Compound; Symmetry; System; Functional; Remark; Result
InGaPAs; P2; V_P (q = 0) (site 1 of 2), 24-atom simulation cell; MS1; doubtful; "net spin moment of the cell 0.457 μB; largest spin moment on one atom 0.084 μB"
LaNiN; P4_2/mmc; -; DFT-r2SCAN; -; density of states within about 0.4 eV of the Fermi level 0.472 states/eV per atom
MgZn6O7; Imm2; neutral O vacancy (site 2 of 4), 28-atom cell, from the pure elements; optB88-vdW; doubtful: it includes the strain energy of another functional's geometry; formation energy 4.86 eV
Nb3S4; P6_3/m; -; PET-MAD-S 1.6 (machine-learned potential); -; volume 19.6 Å³ per atom
YBr3; R-3; nanosheet, 4L; r2SCAN+D3(BJ); -; hole mass (harmonic mean over directions) 5.727 m_e
Fe3Ir; Fm-3m; Fe_Ir (q = 0), supercell of 32 atoms, under iridium-rich conditions; mBEEF; doubtful: it includes the strain energy of another functional's geometry; formation energy 0.59 eV
WMo3Se6Te2; Imm2; -; r2SCANh; -; "calculated widest gap near the Fermi level 1.306 eV; calculated gap between filled and empty levels 1.306 eV"
TaFe; Pm-3m; (110) slab, thickness t = 6.4 Å; DFT-PBEsol; -; magnetic moment 0.05 μB per atom